Formula; Case; Method; Remark; Nuclear quadrupole coupling constant C_Q of ⁶⁷Zn [MHz]
a-InGaZnO4 obtained at a quenching rate of 3 K ps⁻¹; "Zn atom (bonded to 5 O; 3.77 Å from the defect) at an O vacancy holding one H (charge -1; as H on metal; the missing O was bonded to 3 In; nearest metals In at 1.6 Å, In at 2.1 Å, In at 2.2 Å, Ga at 2.9 Å and Ga at 3.5 Å)"; HSE06 on r2SCAN geometries; "such values missed their lab check; a learned potential made the glass; metals trap two of the electrons, and in HSE06 such forms are almost never as stable as charge +1"; 21.5